First-principles data

compound  symmetry  case  method  atomic volume [Å^3/atom]
tetragonal Zn4SbSe2I  I-42m  -  r2SCANh  26
orthorhombic gallium sulfide GaS2  C222  -  r2SCAN+rVV10  23
monoclinic intermetallic SrCuIn5  P21/m  -  r²SCAN  25
tetragonal hafnium molybdenum antimonide HfMoSb  I4/mmm  -  r²SCAN  21
ThNbB4  Cmmm  -  r²SCAN  12
monoclinic molybdenum oxide MoO  P21/m  -  r²SCAN  12
monoclinic indium vanadium oxide InVO3  P21/c  non-spin-polarized  r2SCAN+U  18
monoclinic CaSn2Se4F2  C2/m  -  r²SCAN  24
monoclinic strontium ruthenium telluride SrRu2Te5  P21/c  -  r²SCAN  27
trigonal CaScIO6  P-31c  -  r²SCAN  13
orthorhombic cobalt boride Co9B  Cmcm  -  r²SCAN  10
La2YTi2N6  I4/mmm  -  r²SCAN  14